Simulation summary

r²SCAN+rVV10 run on C9H9ClO3 [P21] finished: Cl 3p orbital occupancy per atom = 5.1, Cl 3p-band center vs. VBM (occupied states) = -3.48 eV
r²SCAN run on Zr₂Rh₁₂Si₇ [P3̄] finished: negative of the ratio of the real to the imaginary part of the permittivity at 633 nm = 0.00, opaque-surface solar absorptance α_sol = 41 %, visible light transmittance of a 10 nm film = 20 %, bandwidth of hyperbolic dispersion = 0.00 eV, mean imaginary part of the interband dielectric function from 800 to 2500 nm = 50
r²SCAN run on ScHfIrZn [F4̄3m] finished: real part of the dielectric constant at a wavelength of 633 nm = -0.59, imaginary dielectric function ε2(633 nm) = 12
r²SCAN run on LiBaEuO₃ [Cmcm] finished: volume per atom = 15.2 Å³/atom
r²SCAN+rVV10 run on Tl₂CdSiTe₄ [I4̄2m] finished: average QTAIM charge of Tl = 0.49 e, average QTAIM charge of Cd = 0.60 e, average QTAIM charge of Si = 0.83 e, average QTAIM charge of Te = -0.60 e
r²SCAN run on CsPuSbO₆ [Imma] finished: distance to the convex hull = 40 meV per atom, cohesion energy = 4.77 eV per atom, ρ = 6.49 g/cm^3, ΔHf (incl. SOC) = -2.208 eV per atom
r²SCAN run on Y₃Pt₄Ge₄ [Immm] finished: single-crystal elastic constant C44 = 66.6 GPa, single-crystal elastic constant C55 = 67.3 GPa, single-crystal elastic constant C66 = 70.2 GPa
r²SCAN run on Mg₂Fe₃Ge [P6₃/mmc] finished: minimum Fe–Ge interatomic distance = 2.50 Å, minimum Mg–Fe interatomic distance = 2.94 Å
r²SCAN run on LaAuZnGe2 [I-4m2] finished: plasma energy ħω_p = 3.67 eV, rms electron group velocity at EF = 6.43 ×10⁵ m/s, ρλ = 25.5 ×10⁻¹⁶ Ω m², smallest intraband plasma frequency = 3.19 eV, largest principal value of ωp = 3.89 eV, ρ × λ (best axis) = 23.6 ×10⁻¹⁶ Ω m²
r²SCAN run on LaNi2GaSi [P4/nmm] finished: lightness in the CIE L*a*b* color space = 76, CIE 1976 a* coordinate = 0.00, color parameter b* = 8, chroma (C*ab) = 8
r²SCAN+rVV10 run on La₆GeAs₃S₂ [C2/m] finished: centroid of the occupied Ge 4p PDOS (EF = 0) = -1.10 eV, As 4s orbital occupancy per atom = 1.5, centroid of the occupied As 4s PDOS (EF = 0) = -10.26 eV, As 4p orbital occupancy per atom = 3.8, centroid of the occupied As 4p PDOS (EF = 0) = -2.31 eV, S 3p orbital occupancy per atom = 4.6
r²SCAN+U run on Nb₃Mo(PO₄)₆ [R3] finished: depth of the other spin channel's band edge below the valence band maximum = 1.83 eV, spin splitting between the conduction band edges = 0.02 eV
r²SCAN run on Ca₂In₃Ga₂ [C2/m] finished: single-crystal elastic constant C11 = 77.6 GPa, single-crystal elastic constant C12 = 27.2 GPa, single-crystal elastic constant C13 = 28.2 GPa, single-crystal elastic constant C22 = 93.4 GPa, single-crystal elastic constant C23 = 24.6 GPa, single-crystal elastic constant C33 = 93.7 GPa
r²SCAN run on Mo4Ni2C [Fd-3m] finished: interband imaginary permittivity ε″ at 0.5 eV = 59, interband imaginary permittivity ε″ at 0.75 eV = 60, interband imaginary permittivity ε″ at 1 eV = 47, interband imaginary permittivity ε″ at 1.25 eV = 44, interband imaginary permittivity ε″ at 1.5 eV = 46, interband imaginary permittivity ε″ at 2 eV = 32
r²SCAN+rVV10 run on Y6MnAs2 [P-62m] finished: Y 4d partial density of states at the Fermi level per eV per Y atom = 0.39, Mn 3d partial density of states at the Fermi level per eV per Mn atom = 0.16, As 4s partial density of states at the Fermi level per eV per As atom = 0.003, As 4p partial density of states at the Fermi level per eV per As atom = 0.041
r²SCAN run on Nb₄SnC₂S [P6̄m2] finished: B0 = 180 GPa